First-principles data

Within r²SCAN, tetragonal lanthanum nickel silver antimonide La₂Ni₃AgSb₄ [P4̄m2, No. 115] is found to have a reflectance at a wavelength of 450 nm of 44 %, a reflectance at a wavelength of 550 nm of 49 %, a reflectance at a wavelength of 633 nm of 52 % and a reflectance at a wavelength of 650 nm of 52 %.
BaAg5Se4 [Immm] was studied in r2SCAN+rVV10, where its reflectance at a wavelength of 450 nm equals 25 %, its reflectance at a wavelength of 550 nm equals 23 %, its reflectance at a wavelength of 633 nm equals 19 % and its reflectance at a wavelength of 650 nm equals 19 %.